Relaxed structures from a DFT study of V on Mo's site at the ⟨100⟩ edge dislocation in Mo (Im-3m)

They can include metastable forms and reference structures, such as a clean host or a free molecule. Learned potentials proposed many of the starting structures, and made any amorphous part.

The defect in the dipole's cell (Mo587V), relaxed in PBEsol with the first 380 atoms held:
588
Lattice="33.1361 0 0 0.0801 30.9729 2.2131 0 0 8.8525" pbc="T T T"
Mo 2.434 0.115 2.214
Mo 15.677 0.063 2.215
Mo 5.752 0.269 2.214
Mo 12.323 0.321 2.215
Mo 9.05 0.395 2.215
Mo 17.471 2.063 2.214
Mo 3.99 2.324 2.214
Mo 14.122 2.3 2.215
Mo 7.349 2.524 2.214
Mo 10.694 2.629 2.215
Mo 15.973 4.303 2.215
Mo 5.458 4.538 2.214
Mo 12.685 4.525 2.216
Mo 8.857 4.796 2.215
Mo 11.289 6.626 2.218
Mo 14.548 6.554 2.215
Mo 6.757 6.777 2.215
Mo 13.34 8.846 2.216
Mo 7.712 9.121 2.216
Mo 10.466 9.086 2.216
Mo 14.979 11.032 2.215
Mo 12.019 11.245 2.215
Mo 6.087 11.284 2.215
Mo 9.059 11.44 2.216
Mo 16.539 13.212 2.215
Mo 13.554 13.409 2.215
Mo 4.524 13.46 2.214
Mo 7.526 13.598 2.215
Mo 10.556 13.59 2.215
Mo 18.055 15.391 2.215
Mo 2.993 15.645 2.214
Mo 15.066 15.583 2.214
Mo 6.005 15.781 2.215
Mo 9.036 15.83 2.215
Mo 12.066 15.757 2.214
Mo 19.566 17.566 2.213
Mo 1.456 17.835 2.215
Mo 16.581 17.763 2.214
Mo 13.58 17.935 2.214
Mo 4.477 17.969 2.215
Mo 10.555 18.044 2.214
Mo 7.514 18.054 2.215
Mo 24.062 19.534 2.213
Mo 21.101 19.73 2.213
Mo 27.034 19.691 2.214
Mo 18.141 19.942 2.214
Mo 30.007 19.87 2.215
Mo 33.016 20.023 2.215
Mo 15.141 20.119 2.214
Mo 2.918 20.157 2.215
Mo 12.102 20.246 2.214
Mo 5.977 20.26 2.215
Mo 9.043 20.297 2.214
Mo 22.655 21.888 2.212
Mo 25.409 21.853 2.213
Mo 28.334 22.049 2.214
Mo 19.781 22.128 2.212
Mo 31.36 22.201 2.214
Mo 1.3 22.333 2.214
Mo 16.776 22.287 2.213
Mo 4.4 22.446 2.214
Mo 13.705 22.431 2.213
Mo 7.506 22.517 2.214
Mo 10.61 22.515 2.213
Mo 26.363 24.197 2.214
Mo 21.832 24.349 2.211
Mo 18.573 24.421 2.213
Mo 29.548 24.352 2.214
Mo 32.73 24.48 2.214
Mo 2.761 24.602 2.214
Mo 15.397 24.58 2.213
Mo 5.925 24.702 2.214
Mo 9.081 24.747 2.214
Mo 12.236 24.702 2.214
Mo 24.264 26.178 2.214
Mo 20.435 26.449 2.213
Mo 27.663 26.436 2.214
Mo 30.955 26.588 2.214
Mo 1.064 26.721 2.214
Mo 17.148 26.671 2.214
Mo 4.29 26.847 2.214
Mo 13.915 26.841 2.214
Mo 7.504 26.938 2.214
Mo 10.705 26.945 2.214
Mo 22.427 28.345 2.214
Mo 25.771 28.451 2.214
Mo 29.13 28.65 2.214
Mo 18.998 28.674 2.214
Mo 32.45 28.802 2.214
Mo 2.599 28.945 2.214
Mo 15.65 28.911 2.214
Mo 5.874 29.08 2.214
Mo 12.366 29.101 2.214
Mo 9.124 29.161 2.214
Mo 20.797 30.653 2.214
Mo 17.444 30.911 2.214
Mo 4.091 0.192 4.427
Mo 13.983 0.196 4.428
Mo 7.407 0.346 4.428
Mo 10.68 0.395 4.428
Mo 15.801 2.174 4.428
Mo 5.661 2.414 4.427
Mo 12.339 2.514 4.428
Mo 9 2.595 4.428
Mo 14.342 4.405 4.428
Mo 7.144 4.661 4.428
Mo 10.455 4.899 4.429
Mo 16.128 6.475 4.428
Mo 12.932 6.615 4.43
Mo 5.148 6.69 4.428
Mo 8.415 6.878 4.427
Mo 14.824 8.769 4.429
Mo 11.86 8.926 4.429
Mo 6.259 9.002 4.428
Mo 9.098 9.301 4.43
Mo 16.474 10.94 4.428
Mo 13.495 11.123 4.428
Mo 4.602 11.191 4.428
Mo 7.555 11.398 4.428
Mo 10.557 11.389 4.429
Mo 15.046 13.31 4.428
Mo 6.022 13.54 4.428
Mo 12.062 13.508 4.428
Mo 9.043 13.622 4.428
Mo 16.56 15.487 4.427
Mo 4.498 15.715 4.428
Mo 13.567 15.676 4.427
Mo 7.518 15.821 4.428
Mo 10.553 15.811 4.428
Mo 21.059 17.467 4.427
Mo 18.075 17.664 4.427
Mo 33.089 17.759 4.428
Mo 2.965 17.906 4.428
Mo 15.084 17.856 4.427
Mo 5.994 18.022 4.428
Mo 12.071 18.002 4.427
Mo 9.035 18.062 4.428
Mo 22.563 19.585 4.426
Mo 25.565 19.577 4.427
Mo 28.519 19.783 4.427
Mo 19.626 19.851 4.427
Mo 31.508 19.949 4.428
Mo 16.647 20.034 4.427
Mo 1.396 20.094 4.428
Mo 4.446 20.214 4.428
Mo 13.624 20.189 4.427
Mo 7.51 20.289 4.427
Mo 10.575 20.283 4.427
Mo 24.022 21.673 4.425
Mo 21.261 22.048 4.425
Mo 26.861 21.973 4.427
Mo 29.839 22.131 4.427
Mo 18.297 22.206 4.426
Mo 32.895 22.269 4.428
Mo 2.85 22.392 4.428
Mo 15.249 22.365 4.427
Mo 5.954 22.488 4.427
Mo 9.06 22.527 4.427
Mo 12.161 22.481 4.427
Mo 24.705 24.096 4.428
Mo 27.972 24.284 4.427
Mo 20.189 24.36 4.425
Mo 31.15 24.417 4.427
Mo 1.182 24.542 4.427
Mo 16.993 24.499 4.427
Mo 13.82 24.648 4.426
Mo 4.346 24.657 4.427
Mo 7.506 24.734 4.427
Mo 10.661 24.736 4.427
Mo 22.665 26.076 4.426
Mo 25.977 26.314 4.427
Mo 29.329 26.518 4.427
Mo 18.779 26.569 4.427
Mo 32.583 26.655 4.427
Mo 2.68 26.786 4.427
Mo 15.537 26.76 4.427
Mo 5.898 26.898 4.427
Mo 12.31 26.905 4.427
Mo 9.107 26.956 4.427
Mo 24.12 28.38 4.427
Mo 20.781 28.46 4.426
Mo 27.459 28.56 4.428
Mo 30.798 28.727 4.428
Mo 17.319 28.801 4.427
Mo 0.96 28.874 4.427
Mo 4.24 29.016 4.427
Mo 14.005 29.014 4.428
Mo 7.503 29.132 4.427
Mo 10.745 29.151 4.428
Mo 19.138 30.778 4.427
Mo 2.434 0.115 6.641
Mo 15.677 0.063 6.641
Mo 5.753 0.269 6.64
Mo 12.323 0.321 6.641
Mo 9.05 0.395 6.641
Mo 17.471 2.063 6.641
Mo 3.99 2.324 6.64
Mo 14.122 2.3 6.641
Mo 7.349 2.524 6.641
Mo 10.694 2.629 6.641
Mo 15.973 4.303 6.641
Mo 5.458 4.538 6.64
Mo 12.685 4.525 6.642
Mo 8.857 4.797 6.641
Mo 11.289 6.626 6.643
Mo 14.548 6.554 6.642
Mo 6.757 6.777 6.641
Mo 13.34 8.846 6.643
Mo 7.712 9.121 6.642
Mo 10.466 9.086 6.643
Mo 14.979 11.032 6.641
Mo 12.019 11.245 6.641
Mo 6.087 11.284 6.641
Mo 9.059 11.44 6.642
Mo 16.539 13.212 6.641
Mo 13.554 13.409 6.641
Mo 4.524 13.46 6.64
Mo 7.526 13.598 6.641
Mo 10.556 13.59 6.641
Mo 18.055 15.391 6.641
Mo 2.993 15.645 6.641
Mo 15.066 15.583 6.64
Mo 6.005 15.781 6.641
Mo 9.036 15.83 6.641
Mo 12.066 15.757 6.641
Mo 19.566 17.566 6.64
Mo 1.456 17.835 6.641
Mo 16.581 17.763 6.64
Mo 13.58 17.935 6.64
Mo 4.477 17.969 6.641
Mo 10.555 18.044 6.64
Mo 7.514 18.054 6.641
Mo 24.062 19.534 6.639
Mo 21.101 19.73 6.64
Mo 27.034 19.691 6.64
Mo 18.141 19.942 6.64
Mo 30.007 19.87 6.641
Mo 33.016 20.023 6.641
Mo 15.141 20.119 6.64
Mo 2.918 20.157 6.641
Mo 12.102 20.246 6.64
Mo 5.977 20.26 6.641
Mo 9.043 20.297 6.64
Mo 22.655 21.888 6.638
Mo 25.409 21.853 6.639
Mo 28.334 22.049 6.641
Mo 19.781 22.128 6.638
Mo 31.36 22.201 6.641
Mo 1.3 22.333 6.641
Mo 16.776 22.287 6.639
Mo 4.4 22.446 6.641
Mo 13.705 22.431 6.64
Mo 7.506 22.517 6.64
Mo 10.61 22.515 6.64
Mo 26.363 24.197 6.64
Mo 21.832 24.348 6.638
Mo 18.573 24.421 6.639
Mo 29.548 24.352 6.64
Mo 32.73 24.48 6.64
Mo 2.761 24.602 6.641
Mo 15.397 24.58 6.64
Mo 5.925 24.702 6.64
Mo 9.081 24.747 6.64
Mo 12.236 24.702 6.64
Mo 24.264 26.178 6.64
Mo 20.435 26.449 6.639
Mo 27.662 26.436 6.641
Mo 30.955 26.588 6.64
Mo 1.064 26.721 6.64
Mo 17.148 26.671 6.64
Mo 4.29 26.847 6.64
Mo 13.915 26.841 6.64
Mo 7.504 26.938 6.64
Mo 10.705 26.945 6.64
Mo 22.427 28.345 6.64
Mo 25.771 28.451 6.64
Mo 29.13 28.65 6.641
Mo 18.998 28.674 6.64
Mo 32.45 28.802 6.641
Mo 2.599 28.945 6.64
Mo 15.65 28.911 6.64
Mo 5.874 29.08 6.64
Mo 12.366 29.101 6.641
Mo 9.124 29.161 6.64
Mo 20.797 30.653 6.64
Mo 17.444 30.911 6.64
Mo 4.091 0.192 8.854
Mo 13.983 0.196 8.854
Mo 7.407 0.346 8.854
Mo 10.68 0.395 8.855
Mo 15.801 2.174 8.855
Mo 5.661 2.414 8.854
Mo 12.339 2.514 8.855
Mo 9 2.595 8.855
Mo 14.341 4.405 8.855
Mo 7.144 4.661 8.855
Mo 10.456 4.897 8.856
Mo 16.128 6.475 8.855
Mo 12.932 6.615 8.857
Mo 5.148 6.69 8.855
Mo 8.415 6.878 8.854
Mo 14.824 8.769 8.856
Mo 11.86 8.926 8.856
Mo 6.259 9.002 8.855
Mo 9.098 9.301 8.856
Mo 16.474 10.94 8.855
Mo 13.495 11.123 8.855
Mo 4.602 11.192 8.854
Mo 7.555 11.398 8.854
Mo 10.557 11.389 8.855
Mo 15.046 13.31 8.855
Mo 6.022 13.54 8.855
Mo 12.062 13.508 8.855
Mo 9.043 13.622 8.855
Mo 16.56 15.487 8.854
Mo 4.498 15.715 8.855
Mo 13.567 15.676 8.854
Mo 7.518 15.821 8.855
Mo 10.553 15.811 8.854
Mo 21.059 17.467 8.853
Mo 18.075 17.664 8.854
Mo 33.089 17.759 8.855
Mo 2.965 17.906 8.854
Mo 15.084 17.856 8.854
Mo 5.994 18.022 8.855
Mo 12.071 18.002 8.854
Mo 9.035 18.062 8.854
Mo 22.563 19.585 8.853
Mo 25.565 19.577 8.854
Mo 28.519 19.783 8.854
Mo 19.626 19.851 8.853
Mo 31.508 19.949 8.854
Mo 16.647 20.034 8.854
Mo 1.396 20.094 8.855
Mo 4.446 20.214 8.854
Mo 13.624 20.189 8.854
Mo 7.51 20.289 8.854
Mo 10.575 20.283 8.854
Mo 24.022 21.673 8.852
Mo 21.261 22.048 8.852
Mo 26.862 21.973 8.853
Mo 29.839 22.131 8.854
Mo 18.297 22.206 8.853
Mo 32.895 22.269 8.854
Mo 2.85 22.392 8.854
Mo 15.249 22.365 8.853
Mo 5.954 22.488 8.854
Mo 9.06 22.527 8.854
Mo 12.161 22.481 8.854
Mo 24.705 24.096 8.854
Mo 27.972 24.284 8.854
Mo 20.189 24.36 8.852
Mo 31.15 24.417 8.854
Mo 1.182 24.542 8.854
Mo 16.992 24.499 8.854
Mo 13.82 24.648 8.853
Mo 4.346 24.657 8.854
Mo 7.506 24.734 8.854
Mo 10.661 24.736 8.853
Mo 22.666 26.076 8.853
Mo 25.977 26.314 8.854
Mo 29.329 26.518 8.854
Mo 18.779 26.569 8.853
Mo 32.583 26.655 8.854
Mo 2.68 26.786 8.854
Mo 15.537 26.76 8.854
Mo 5.898 26.898 8.854
Mo 12.31 26.905 8.854
Mo 9.107 26.956 8.854
Mo 24.121 28.38 8.854
Mo 20.781 28.46 8.853
Mo 27.459 28.56 8.855
Mo 30.798 28.727 8.854
Mo 17.319 28.801 8.854
Mo 0.96 28.874 8.854
Mo 4.24 29.016 8.854
Mo 14.005 29.014 8.854
Mo 7.503 29.132 8.854
Mo 10.745 29.151 8.854
Mo 19.138 30.778 8.854
Mo 23.998 1.817 2.215
Mo 20.756 1.874 2.214
Mo 27.247 1.897 2.215
Mo 30.52 2.032 2.215
Mo 0.669 2.173 2.214
Mo 22.418 4.031 2.215
Mo 25.619 4.04 2.215
Mo 19.207 4.134 2.215
Mo 28.828 4.132 2.215
Mo 32.053 4.255 2.215
Mo 2.164 4.387 2.214
Mo 24.044 6.231 2.215
Mo 20.887 6.274 2.215
Mo 27.195 6.285 2.224
Mo 17.725 6.394 2.215
Mo 30.354 6.376 2.214
Mo 0.387 6.495 2.215
Mo 3.571 6.622 2.215
Mo 19.418 8.543 2.216
Mo 22.515 8.459 2.216
Mo 25.625 8.459 2.228
Mo 28.711 8.529 2.228
Mo 31.816 8.642 2.216
Mo 16.345 8.687 2.215
Mo 1.759 8.773 2.215
Mo 4.787 8.926 2.214
Mo 21.021 10.727 2.215
Mo 24.082 10.674 2.215
Mo 27.144 10.705 2.222
Mo 30.199 10.814 2.214
Mo 17.981 10.855 2.215
Mo 0.102 10.95 2.214
Mo 3.113 11.104 2.214
Mo 22.568 12.928 2.215
Mo 25.608 12.916 2.214
Mo 19.542 13.039 2.215
Mo 28.642 13.002 2.214
Mo 31.662 13.137 2.215
Mo 1.53 13.294 2.214
Mo 24.085 15.141 2.214
Mo 21.056 15.217 2.214
Mo 27.115 15.191 2.214
Mo 30.127 15.327 2.215
Mo 33.128 15.486 2.215
Mo 22.565 17.383 2.214
Mo 25.594 17.375 2.214
Mo 28.596 17.513 2.215
Mo 31.589 17.679 2.215
Mo 24.071 30.581 2.214
Mo 27.368 30.707 2.215
Mo 30.686 30.86 2.214
Mo 0.777 0.038 4.427
Mo 22.376 1.824 4.427
Mo 25.618 1.845 4.427
Mo 19.116 1.961 4.427
Mo 28.88 1.962 4.428
Mo 32.16 2.101 4.428
Mo 2.322 2.247 4.427
Mo 24.017 4.024 4.428
Mo 20.814 4.07 4.428
Mo 27.222 4.082 4.427
Mo 17.585 4.215 4.428
Mo 30.434 4.194 4.427
Mo 0.535 4.321 4.428
Mo 3.79 4.457 4.427
Mo 22.463 6.24 4.428
Mo 19.303 6.326 4.428
Mo 25.625 6.255 4.428
Mo 28.762 6.333 4.427
Mo 31.934 6.434 4.428
Mo 1.968 6.558 4.427
Mo 24.076 8.447 4.428
Mo 20.964 8.493 4.428
V 27.167 8.489 4.428
Mo 17.873 8.609 4.428
Mo 30.255 8.583 4.427
Mo 0.221 8.705 4.427
Mo 3.28 8.844 4.427
Mo 22.549 10.689 4.428
Mo 25.621 10.669 4.427
Mo 28.667 10.746 4.427
Mo 19.498 10.785 4.428
Mo 31.722 10.879 4.427
Mo 1.612 11.025 4.427
Mo 24.09 12.905 4.427
Mo 27.127 12.947 4.427
Mo 21.052 12.971 4.428
Mo 18.037 13.118 4.428
Mo 30.153 13.062 4.427
Mo 33.165 13.214 4.427
Mo 3.027 13.377 4.427
Mo 22.568 15.162 4.427
Mo 25.603 15.15 4.427
Mo 19.554 15.298 4.428
Mo 28.622 15.256 4.427
Mo 31.628 15.407 4.428
Mo 1.492 15.567 4.427
Mo 24.078 17.351 4.427
Mo 27.098 17.433 4.427
Mo 30.093 17.595 4.428
Mo 22.441 30.579 4.427
Mo 25.714 30.629 4.427
Mo 29.029 30.783 4.428
Mo 32.342 30.936 4.428
Mo 23.998 1.816 6.64
Mo 20.756 1.873 6.64
Mo 27.247 1.897 6.64
Mo 30.52 2.032 6.64
Mo 0.669 2.173 6.64
Mo 22.418 4.031 6.64
Mo 25.619 4.04 6.64
Mo 19.207 4.134 6.641
Mo 28.828 4.132 6.64
Mo 32.053 4.255 6.64
Mo 2.164 4.387 6.64
Mo 24.044 6.231 6.641
Mo 20.887 6.273 6.641
Mo 27.195 6.285 6.631
Mo 17.725 6.394 6.641
Mo 30.354 6.376 6.64
Mo 0.387 6.495 6.64
Mo 3.571 6.622 6.641
Mo 19.418 8.543 6.641
Mo 22.515 8.459 6.64
Mo 25.625 8.459 6.628
Mo 28.71 8.529 6.627
Mo 31.816 8.642 6.639
Mo 16.345 8.687 6.642
Mo 1.759 8.773 6.64
Mo 4.787 8.926 6.641
Mo 21.021 10.727 6.641
Mo 24.082 10.674 6.64
Mo 27.144 10.705 6.631
Mo 30.199 10.814 6.64
Mo 17.981 10.855 6.641
Mo 0.102 10.95 6.64
Mo 3.112 11.104 6.64
Mo 22.568 12.928 6.64
Mo 25.608 12.916 6.64
Mo 19.541 13.039 6.641
Mo 28.642 13.001 6.64
Mo 31.662 13.137 6.64
Mo 1.53 13.294 6.64
Mo 24.085 15.141 6.639
Mo 21.056 15.216 6.64
Mo 27.115 15.191 6.64
Mo 30.127 15.327 6.64
Mo 33.128 15.486 6.641
Mo 22.565 17.383 6.64
Mo 25.594 17.375 6.64
Mo 28.596 17.513 6.641
Mo 31.589 17.679 6.641
Mo 24.071 30.581 6.64
Mo 27.368 30.707 6.641
Mo 30.686 30.86 6.641
Mo 0.778 0.038 8.854
Mo 22.376 1.825 8.853
Mo 25.618 1.845 8.854
Mo 19.116 1.961 8.854
Mo 28.88 1.961 8.854
Mo 32.16 2.101 8.854
Mo 2.321 2.247 8.853
Mo 24.015 4.02 8.854
Mo 20.813 4.07 8.854
Mo 27.222 4.082 8.854
Mo 17.584 4.215 8.854
Mo 30.438 4.191 8.854
Mo 0.535 4.321 8.854
Mo 3.79 4.457 8.853
Mo 22.463 6.24 8.854
Mo 25.618 6.244 8.854
Mo 19.302 6.327 8.855
Mo 28.771 6.32 8.853
Mo 31.934 6.434 8.854
Mo 1.968 6.558 8.854
Mo 24.068 8.447 8.854
Mo 20.964 8.493 8.854
Mo 27.167 8.487 8.854
Mo 17.874 8.609 8.855
Mo 30.263 8.582 8.853
Mo 0.221 8.705 8.853
Mo 3.279 8.844 8.854
Mo 22.549 10.689 8.854
Mo 25.613 10.683 8.854
Mo 19.498 10.785 8.854
Mo 28.672 10.758 8.853
Mo 31.722 10.878 8.853
Mo 1.612 11.025 8.854
Mo 24.087 12.909 8.853
Mo 27.127 12.949 8.853
Mo 21.052 12.971 8.854
Mo 18.037 13.118 8.854
Mo 30.155 13.065 8.853
Mo 33.165 13.214 8.853
Mo 3.027 13.378 8.853
Mo 22.568 15.162 8.853
Mo 25.603 15.151 8.853
Mo 19.554 15.298 8.854
Mo 28.622 15.257 8.853
Mo 31.627 15.406 8.854
Mo 1.492 15.566 8.854
Mo 24.078 17.351 8.853
Mo 27.098 17.433 8.853
Mo 30.093 17.595 8.854
Mo 22.441 30.579 8.853
Mo 25.714 30.629 8.853
Mo 29.029 30.783 8.854
Mo 32.342 30.937 8.854

The defect in the perfect supercell (Mo251V), relaxed in PBEsol with the first 46 atoms held:
252
Lattice="21.9088 0 0 10.9544 19.9182 0 0 0 8.8525" pbc="T T T"
Mo 10.954 2.213 0
Mo 10.954 6.639 0
Mo 9.39 8.853 0
Mo 12.519 8.853 0
Mo 15.649 8.853 0
Mo 20.344 11.066 0
Mo 23.474 11.066 0
Mo 26.604 11.066 0
Mo 21.909 13.279 0
Mo 21.909 17.705 0
Mo 10.954 0 2.213
Mo 10.954 4.426 2.213
Mo 9.39 6.639 2.213
Mo 12.519 6.639 2.213
Mo 7.825 8.853 2.213
Mo 10.954 8.853 2.213
Mo 14.084 8.853 2.213
Mo 18.779 11.066 2.213
Mo 21.909 11.066 2.213
Mo 25.039 11.066 2.213
Mo 20.344 13.279 2.213
Mo 23.474 13.279 2.213
Mo 21.909 15.492 2.213
Mo 10.954 2.213 4.426
Mo 10.954 6.639 4.426
Mo 9.39 8.853 4.426
Mo 12.519 8.853 4.426
Mo 15.649 8.853 4.426
Mo 20.344 11.066 4.426
Mo 23.474 11.066 4.426
Mo 26.604 11.066 4.426
Mo 21.909 13.279 4.426
Mo 21.909 17.705 4.426
Mo 10.954 0 6.639
Mo 10.954 4.426 6.639
Mo 9.39 6.639 6.639
Mo 12.519 6.639 6.639
Mo 7.825 8.853 6.639
Mo 10.954 8.853 6.639
Mo 14.084 8.853 6.639
Mo 18.779 11.066 6.639
Mo 21.909 11.066 6.639
Mo 25.039 11.066 6.639
Mo 20.344 13.279 6.639
Mo 23.474 13.279 6.639
Mo 21.909 15.492 6.639
V 0 0.001 0
Mo 3.115 0 0
Mo 6.256 0 0
Mo 9.389 0 0
Mo 12.52 0 0
Mo 15.652 0 0
Mo 18.794 0.001 0
Mo 1.554 2.198 0
Mo 4.691 2.211 0
Mo 7.823 2.213 0
Mo 14.085 2.213 0
Mo 17.217 2.211 0
Mo 20.354 2.199 0
Mo 3.126 4.42 0
Mo 6.257 4.425 0
Mo 9.389 4.426 0
Mo 12.52 4.426 0
Mo 15.651 4.425 0
Mo 18.783 4.42 0
Mo 21.909 4.421 0
Mo 4.694 6.639 0
Mo 7.824 6.639 0
Mo 14.084 6.64 0
Mo 17.214 6.639 0
Mo 20.344 6.637 0
Mo 23.473 6.637 0
Mo 6.26 8.852 0
Mo 18.779 8.852 0
Mo 21.909 8.851 0
Mo 25.039 8.852 0
Mo 7.825 11.067 0
Mo 10.954 11.068 0
Mo 14.084 11.067 0
Mo 17.214 11.066 0
Mo 9.39 13.282 0
Mo 12.519 13.282 0
Mo 15.649 13.28 0
Mo 18.779 13.279 0
Mo 25.039 13.279 0
Mo 28.169 13.28 0
Mo 10.954 15.498 0
Mo 14.08 15.499 0
Mo 17.212 15.494 0
Mo 20.343 15.492 0
Mo 23.474 15.492 0
Mo 26.606 15.494 0
Mo 29.737 15.499 0
Mo 12.509 17.72 0
Mo 15.646 17.708 0
Mo 18.778 17.706 0
Mo 25.04 17.706 0
Mo 28.172 17.708 0
Mo 31.309 17.72 0
Mo 1.553 0 2.2
Mo 4.691 0 2.212
Mo 7.823 0 2.212
Mo 14.085 0 2.213
Mo 17.217 0 2.212
Mo 20.354 0 2.201
Mo 3.125 2.21 2.213
Mo 6.257 2.212 2.213
Mo 9.388 2.213 2.213
Mo 12.52 2.213 2.213
Mo 15.651 2.212 2.213
Mo 18.783 2.21 2.213
Mo 21.908 2.202 2.203
Mo 4.693 4.424 2.212
Mo 7.823 4.426 2.213
Mo 14.085 4.426 2.213
Mo 17.216 4.425 2.212
Mo 20.346 4.423 2.213
Mo 23.472 4.423 2.212
Mo 6.259 6.639 2.213
Mo 15.65 6.639 2.213
Mo 18.78 6.637 2.212
Mo 21.909 6.637 2.213
Mo 25.038 6.637 2.212
Mo 17.214 8.853 2.213
Mo 20.344 8.852 2.213
Mo 23.474 8.852 2.213
Mo 26.604 8.852 2.213
Mo 6.26 11.066 2.213
Mo 9.39 11.067 2.213
Mo 12.519 11.067 2.213
Mo 15.649 11.066 2.213
Mo 7.826 13.282 2.212
Mo 10.955 13.282 2.213
Mo 14.083 13.282 2.213
Mo 17.213 13.28 2.213
Mo 26.605 13.28 2.213
Mo 9.391 15.496 2.213
Mo 12.517 15.496 2.213
Mo 15.647 15.494 2.213
Mo 18.778 15.493 2.213
Mo 25.04 15.493 2.213
Mo 28.171 15.494 2.213
Mo 10.954 17.716 2.204
Mo 14.08 17.709 2.213
Mo 17.212 17.706 2.213
Mo 20.343 17.705 2.213
Mo 23.474 17.705 2.213
Mo 26.606 17.706 2.213
Mo 29.738 17.709 2.213
Mo 0 0 4.427
Mo 3.122 0 4.426
Mo 6.256 0 4.426
Mo 9.389 0 4.426
Mo 12.52 0 4.426
Mo 15.653 0 4.426
Mo 18.786 0 4.426
Mo 1.562 2.211 4.426
Mo 4.691 2.211 4.426
Mo 7.823 2.213 4.426
Mo 14.085 2.213 4.426
Mo 17.217 2.211 4.426
Mo 20.346 2.211 4.426
Mo 3.128 4.424 4.426
Mo 6.257 4.425 4.426
Mo 9.389 4.426 4.426
Mo 12.52 4.426 4.426
Mo 15.651 4.425 4.426
Mo 18.78 4.424 4.426
Mo 21.909 4.422 4.426
Mo 4.694 6.639 4.426
Mo 7.824 6.639 4.426
Mo 14.085 6.639 4.426
Mo 17.215 6.639 4.426
Mo 20.344 6.638 4.426
Mo 23.473 6.638 4.426
Mo 6.26 8.852 4.426
Mo 18.779 8.852 4.426
Mo 21.909 8.852 4.426
Mo 25.039 8.852 4.426
Mo 7.825 11.067 4.426
Mo 10.954 11.067 4.426
Mo 14.084 11.067 4.426
Mo 17.214 11.067 4.426
Mo 9.39 13.281 4.426
Mo 12.519 13.281 4.426
Mo 15.648 13.28 4.426
Mo 18.778 13.28 4.426
Mo 25.04 13.279 4.426
Mo 28.169 13.28 4.426
Mo 10.954 15.497 4.427
Mo 14.083 15.495 4.426
Mo 17.212 15.494 4.426
Mo 20.343 15.492 4.426
Mo 23.474 15.492 4.426
Mo 26.606 15.494 4.426
Mo 29.735 15.495 4.426
Mo 12.517 17.708 4.426
Mo 15.646 17.708 4.426
Mo 18.778 17.706 4.426
Mo 25.04 17.706 4.426
Mo 28.172 17.707 4.426
Mo 31.301 17.708 4.426
Mo 4.691 0 6.641
Mo 7.823 0 6.639
Mo 14.085 0 6.64
Mo 17.218 0 6.641
Mo 3.125 2.21 6.64
Mo 6.257 2.212 6.64
Mo 9.388 2.213 6.639
Mo 12.52 2.213 6.639
Mo 15.651 2.212 6.639
Mo 18.783 2.21 6.64
Mo 21.909 2.203 6.649
Mo 4.693 4.424 6.64
Mo 7.823 4.426 6.639
Mo 14.085 4.426 6.639
Mo 17.216 4.425 6.64
Mo 20.345 4.423 6.639
Mo 23.472 4.423 6.64
Mo 6.259 6.639 6.639
Mo 15.65 6.639 6.639
Mo 18.78 6.637 6.64
Mo 21.909 6.637 6.639
Mo 25.038 6.637 6.64
Mo 17.214 8.853 6.639
Mo 20.344 8.852 6.639
Mo 23.474 8.852 6.639
Mo 26.604 8.853 6.639
Mo 6.26 11.066 6.639
Mo 9.39 11.067 6.639
Mo 12.519 11.067 6.639
Mo 15.649 11.066 6.639
Mo 7.826 13.282 6.64
Mo 10.954 13.282 6.64
Mo 14.083 13.282 6.64
Mo 17.213 13.28 6.639
Mo 26.605 13.28 6.639
Mo 9.391 15.496 6.64
Mo 12.518 15.496 6.64
Mo 15.647 15.494 6.64
Mo 18.778 15.493 6.639
Mo 25.04 15.493 6.639
Mo 28.171 15.494 6.64
Mo 10.955 17.717 6.649
Mo 14.08 17.709 6.64
Mo 17.212 17.706 6.64
Mo 20.343 17.705 6.639
Mo 23.474 17.705 6.639
Mo 26.606 17.706 6.639
Mo 29.738 17.709 6.64
Mo 1.555 0 6.652
Mo 20.355 0.001 6.652
